First-principles data

crystal	space group	case	method	remark	theoretical E_gap [eV]	experimental value
ScNbGe(001) surface	P4/nmm	7.4 Å slab	hybrid DFT (HSE06)	-	0.00	-
Ti4SnN2O	P-6m2	-	DFT (PBEsol)	-	0.00	-
cesium hexafluoroaurate(11-20) surface	R-3m	16.1 Å slab	TM	-	2.67	-
Ca2Pd2Cu	-	(100) slab, ~7 Å thick, indexed on the ordered crystal's axes, outermost Ca replaced by Sr	hybrid DFT (HSE06)	-	0.00	-
Sn2SSe3	R-3m	nanosheet, number of layers: 1	HSE06+D3	-	1.56	-
Sn4Cd2Te5S	Cmmm	-	HISS	-	0.00	-
ZrSnO4(100) surface	I-4m2	7.9 Å slab	HISS+SOC	-	5.23	-
MgSiSbAs	I2_12_12_1	-	ωB97X	-	5.39	-
molybdenum disilicide(001) surface	Pnma	4.2 Å slab	HISS	-	0.00	-
IrPt8(001) surface	I4/mmm	3.9 Å slab	optPBE-vdW	-	0.00	-
Mn2Pd6Ag	C2/m	(100) surface, 8.2 Å film	PBEsol+DMFT	not the ground state	0.00	-
magnesium titanate(100) surface	P-1	15.1 Å slab	DFT (PBEsol)	-	3.52	bulk MgTiO3 (geikielite, R-3): band gap = 3.7 eV